DFT results

* Ni₅Si₂ in Cccm, neutral missing Ni atom (13-fold site), 28-atom host supercell: HSE06 average DOS within approximately ±0.4 eV of the Fermi level 0.316 states/eV per atom
* CrB-type yttrium monosilicide: r2SCAN+D3(BJ) average DOS within approximately ±0.4 eV of the Fermi level 0.489 states/eV per atom
* LiCs₂Sb in Cmcm: r2SCANh calculated band gap 1.72 eV
* SiTe (silicon monotelluride) in Cmc2₁, freestanding sheet, 1 monolayer: LDA energy of cleavage 0.27 J/m²
* KRbSb₂S₄ in C2: HSE06 calculated band gap 2.46 eV
* Zr₂Ge in P4/nmm, (001) surface, 7.7 Å thick film: PET-MAD-S 1.6 (machine-learned potential) surface energy σ 1.69 J/m²
* Bi₂CaO₄ in C2/m: SCAN calculated band gap 2.10 eV
* Ge₃Sb₂Se₃Te₃ in P1: optB86b-vdW (remark: doubtful: the average over energy may be far from the value at the Fermi level itself, and can even change the other way) average DOS within approximately ±0.4 eV of the Fermi level 0.244 states/eV per atom
* Ta4FeP in P4/mcc: TM average DOS within approximately ±0.4 eV of the Fermi level 0.806 states/eV per atom
* Ag2Cu3 in P4/nmm, Mg substituting for Ag (13-fold site), 1 in 16: BEEF-vdW energy of substitution -0.60 eV
* IrRh2In3 in Cmmm, (010) surface, 19.7 Å film: r2SCAN+SOC vacuum work function 4.69 eV
* La4Ga3Al in Pmm2: vdW-DF-cx average DOS within approximately ±0.4 eV of the Fermi level 1.118 states/eV per atom
* YNpSb2 in P4/mmm, (110) surface, 6.1 Å film: HSE06 average DOS within approximately ±0.2 eV of the Fermi level 0.064 states/eV per atom, spin polarization ratio near the Fermi energy 63.79 %, highest spin magnetic moment among all atomic sites 3.935 μ_B
* TlCoCl₃ (thallium cobalt trichloride) in P6₃/mmc, (101̄0) surface, 17.6 Å thick film: r²SCAN net spin moment 0.60 μB/atom
* Nb2W2S7Te in P3m1, neutral Te-on-S antisite (site 1 of 7), 36-atom cell: HSE12s average DOS within approximately ±0.4 eV of the Fermi level 0.389 states/eV per atom
* ZrHf₂N₂ in R3m, N-site O (site 1 of 2), on 1 of 14 sublattice sites: r2SCAN+D3(BJ)-ATM average DOS within approximately ±0.4 eV of the Fermi level 0.541 states/eV per atom
* Pt₃Ca₄ in R3̄m, (0001) surface, 7.9 Å thick film: MS-B86bl surface energy σ 0.49 J/m²
* YSi2 in P6/mmm, (10-11) surface, 15.7 Å film: HISS (remark: doubtful: it includes the strain energy of another functional's geometry) surface energy σ 0.60 J/m²
* Hf2ZrSiC4 in P3m1, Al substituting for Si, 1 in 4: PET-OMat-S+D3(BJ) (machine-learned potential) energy of substitution -0.11 eV
* VB (vanadium monoboride) in Pnma, neutral N interstitial, 32-atom cell, V-rich growth conditions: HSE06 (remark: doubtful: it includes the strain energy of another functional's geometry) energy of formation 2.35 eV
* Pt₃Nb in I4/mmm, neutral missing Nb atom, 36-atom cell, Pt-rich growth conditions: r2SCAN+SOC (remark: doubtful: it includes the strain energy of another functional's geometry) energy of formation 0.69 eV
* AlZnCa₄ in P4/mmm: HSE06 (remark: doubtful: it includes the strain energy of another functional's geometry) ΔHf -0.13 eV atom⁻¹
* FeNi5Ga2 in I4/mmm, (100) surface, 9.2 Å film: HSE06 (remark: doubtful) vacuum work function 4.44 eV
* Sr2InAs2 in Cmc21, (100) surface, 4.3 Å film: GGA-PBEsol average DOS within approximately ±0.2 eV of the Fermi level 0.924 states/eV per atom